DFT results

substitutional N on the O site in amorphous In-Zn-O (In:Zn = 1:3), at an O site originally bonded to Zn at 1.92 Å, Zn at 2.15 Å, In at 2.17 Å, In at 2.43 Å, Fermi level at the conduction band minimum, against ½N2 and ½O2 by r2SCAN meta-GGA (remark: a learned potential made the glass; not checked against measurements, and a related check on crystals missed; one site in one model; includes a lasting rearrangement of the glass) => formation energy (charge -1) 4.04 eV
Ti(CH3C(CH2)CH3)Cl3 adsorbed on Al-terminated γ-TiAl(110) by optB88-vdW//rev-vdW-DF2 (remark: the same calculation in rev-vdW-DF2 missed its lab check; some starts fell apart, so it may be short-lived) => formation energy (against Ti(s), CH4(g), HCl(g) and H2(g)) -3.00 eV
interstitial F in amorphous In-Ga oxide (In:Ga = 3:1), at a site where it rests at charge -1 as a fluoride ion, with F bonded to In at 2.20 Å, In at 2.24 Å, Fermi level at the conduction band minimum, against ½F2 by HSE06 (relaxed in HSE06) (remark: a learned potential made the glass; not checked against measurements; one site in one model) => formation energy (charge -1) -2.97 eV
chain-C6 adsorbed on Ni-terminated δ-Ni2Si(100) (axes b < a < c), chain-C6: a chain of bare carbon atoms by rev-vdW-DF2 (remark: this method missed its lab check) => formation energy (against CH4(g) and H2(g)) 11.33 eV
fluorine interstitial defect in amorphous In-Ga-Zn oxide of metal composition In:Ga:Zn = 3:1:1, at a site where it rests at charge -1 as a fluoride ion, with F bonded to In at 2.23 Å, In at 2.35 Å, In at 2.53 Å, Fermi level at the conduction band minimum, against ½F2 by r2SCAN meta-GGA (remark: a learned potential made the glass; not checked against measurements; one site in one model) => formation energy (charge -1) -3.05 eV
CHC(C)C adsorbate on Ni(111) by rev-vdW-DF2 (remark: this method missed its lab check) => formation energy (against CH4(g) and H2(g)) 6.73 eV
Al3Sc (Pm-3m), neutral Al vacancy by optB86b-vdW on r²SCAN geometries (remark: not checked against measurements) => formation energy (against bulk Al) 1.45 eV
Al(CH₂CHCH₂) on the Al/Co-terminated (110) surface of CoAl by optB88-vdW//rev-vdW-DF2 (remark: the same calculation in rev-vdW-DF2 missed its lab check) => formation energy (against Al(s), CH4(g) and H2(g)) 1.31 eV
AlH(CH₃)₂I on Al-terminated θ-CuAl₂(001) by rev-vdW-DF2 (remark: this method missed its lab check) => formation energy (against Al(s), CH4(g), HI(g) and H2(g)) -1.42 eV
Co(NO) adsorbed on Si-terminated CoSi₂(111) precovered with 2.7 Co per nm², 1.12 nm² cell by RPBE//rev-vdW-DF2 (remark: the same calculation in rev-vdW-DF2 missed its lab check on clean surfaces; the program warned about an electronic state) => formation energy (against Co(s), NH3(g), H2O(g) and H2(g)) 1.68 eV, change in adsorption energy from the clean surface (positive if weaker) 0.38 eV
CH₂C(O)CHC(CH)O adsorbate on Co(0001) by RPBE//rev-vdW-DF2 (remark: the same calculation in rev-vdW-DF2 missed its lab check) => formation energy (against CH4(g), H2O(g) and H2(g)) 8.54 eV
Si(CH₃)(OH) adsorbate on W(110) by optB88-vdW//rev-vdW-DF2 (remark: the same calculation in rev-vdW-DF2 missed its lab check) => formation energy (against CH4(g), SiH4(g), H2O(g) and H2(g)) -2.08 eV
fluorine substituting for oxygen in amorphous InGaZnO₄ generated with a cooling rate of 3 K/ps, at an O site originally bonded to Ga at 1.89 Å, Ga at 1.89 Å, Ga at 1.92 Å, Fermi level at the conduction band minimum, against ½F2 and ½O2 by HSE06 hybrid DFT (remark: a learned potential made the glass; not checked against measurements; one site in one model; includes a lasting rearrangement of the glass) => formation energy (charge +1) -1.04 eV, formation energy (charge -1) 0.26 eV
a-In-Ga-O (In:Ga = 1:5) containing an Cl_i defect, at a site where it rests at charge -1 as a chloride ion, with Cl bonded to Ga at 2.51 Å, In at 2.64 Å, Fermi level at the conduction band minimum, against ½Cl2 by HSE06 (relaxed in HSE06) (remark: a learned potential made the glass; not checked against measurements; one site in one model) => formation energy (charge -1) -0.63 eV
adsorbed CNH on Si-terminated Mo₃Si(110) by rev-vdW-DF2 (remark: this method missed its lab check) => formation energy (against CH4(g), NH3(g) and H2(g)) 2.07 eV
Ni(tmeda) adsorbed on Si-terminated NiSi2(111), tmeda: tetramethylethylenediamine by rev-vdW-DF2 (remark: this method missed its lab check) => formation energy (against Ni(s), CH4(g), NH3(g) and H2(g)) 3.86 eV
CoH(PF₃) on the Co/Si-terminated (100) surface of CoSi by r²SCAN+rVV10//rev-vdW-DF2 (remark: the same calculation in rev-vdW-DF2 missed its lab check; the slab's lower magnetic state isn't used) => formation energy (against Co(s), HF(g), PH3(g) and H2(g)) -2.95 eV
Al(CH₃)₃Cl adsorbate on Mo(321) by rev-vdW-DF2 (remark: this method missed its lab check; some starts fell apart, so it may be short-lived) => formation energy (against Al(s), CH4(g), HCl(g) and H2(g)) -1.55 eV
H_O in a-GaZnO (Ga:Zn = 1:2), mean over sites, Fermi level at the conduction band minimum, against ½O2 and ½H2 by DD-PBE0 (remark: a learned potential made the glass; not checked against measurements) => formation energy (charge +1) 4.08 eV
CH2N adsorbed on Si-terminated hexagonal MoSi2(10-11) by rev-vdW-DF2 (remark: this method missed its lab check) => formation energy (against CH4(g), NH3(g) and H2(g)) 0.85 eV
CCHCHCHC adsorbed on Al/Ir-terminated IrAl(110) by optB88-vdW//rev-vdW-DF2 (remark: the same calculation in rev-vdW-DF2 missed its lab check) => formation energy (against CH4(g) and H2(g)) 5.76 eV
CH₃NC(CH₂)NCH₂ adsorbate on Ru(10-11) by RPBE//rev-vdW-DF2 (remark: the same calculation in rev-vdW-DF2 missed its lab check) => formation energy (against CH4(g), NH3(g) and H2(g)) 5.51 eV
CCCCC adsorbate on Rh(111) by r²SCAN+rVV10//rev-vdW-DF2 (remark: the same calculation in rev-vdW-DF2 missed its lab check; the slab's lower magnetic state isn't used) => formation energy (against CH4(g) and H2(g)) 9.12 eV
Cl on O's site in amorphous Ga-Zn oxide (Ga:Zn = 1:5), at an O site originally bonded to Ga at 1.84 Å, Zn at 1.96 Å, Zn at 2.06 Å, Zn at 2.15 Å, Fermi level at the conduction band minimum, against ½Cl2 and ½O2 by HSE06 (relaxed in HSE06) (remark: a learned potential made the glass; not checked against measurements; one site in one model) => formation energy (charge +1) 2.07 eV
SiHOCH(CH₂N(CH₃)₂)(CH₃)* on Cu(111) by rev-vdW-DF2 (remark: this method missed its lab check) => formation energy (against CH4(g), NH3(g), H2O(g), SiH4(g) and H2(g)) 2.86 eV
SiClI₂ adsorbed on Ru/Si-terminated CsCl-type RuSi(110) by optB88-vdW//rev-vdW-DF2 (remark: the same calculation in rev-vdW-DF2 missed its lab check) => formation energy (against HCl(g), SiH4(g), HI(g) and H2(g)) -4.42 eV
the Al adatom on fcc Al(110), ideal cut by r2SCAN meta-GGA (remark: not checked against measurements; this ideal face wouldn't be stable in equilibrium) => formation energy (against the bulk) 0.03 eV
SiClCH3 adsorbed on Ir(111) by r²SCAN+rVV10//rev-vdW-DF2 (remark: the same calculation in rev-vdW-DF2 missed its lab check) => formation energy (against CH4(g), SiH4(g), HCl(g) and H2(g)) -3.13 eV
TaN adsorbed on N-terminated ε-TaN(10-11) by rev-vdW-DF2 (remark: this method missed its lab check) => formation energy (against Ta(s), NH3(g) and H2(g)) -0.41 eV
interstitial O₂ molecule in a-InZnO with In:Zn = 1:2, at a site beside a void where it rests at charge -1 as a superoxide ion, with O bonded to Zn at 2.08 Å, Zn at 2.15 Å, Zn at 2.49 Å, and O bonded to In at 2.22 Å, In at 2.47 Å, Fermi level at the conduction band minimum, against O2 gas by HISS (remark: a learned potential made the glass; not checked against measurements, and a related check on crystals missed; without dispersion; one site in one model) => formation energy (charge -2) -0.57 eV
adsorbed SiH₃SiH₂SiH₂ on Si-terminated TaSi₂(10-12) by RPBE//rev-vdW-DF2 (remark: the same calculation in rev-vdW-DF2 missed its lab check; some starts fell apart, so it may be short-lived) => formation energy (against SiH4(g) and H2(g)) -0.37 eV
Ta(CH3CH(CH2)CH3)(CH3)3Cl adsorbed on Al-terminated Al3Ta(110) by rev-vdW-DF2 (remark: this method missed its lab check; some starts fell apart, so it may be short-lived) => formation energy (against Ta(s), CH4(g), HCl(g) and H2(g)) 3.33 eV